Calculated properties

Calculations on MgZnAl2As2Te2 in P-42_1m with r2SCAN yield a ΔE_f of -0.65 eV/atom.
Calculations on the Li12O4ICl3 (100) surface in Im-3m with r2SCAN yield an E_surf of 0.41 J m-2.
With HSE06, we obtain for Ga4(P2O7)3 in P21212 a computed band-gap energy of 6.46 eV.
With r2SCAN, we obtain for Ti2Fe4AlSiH in Pmmm a ΔE_f of -0.34 eV/atom.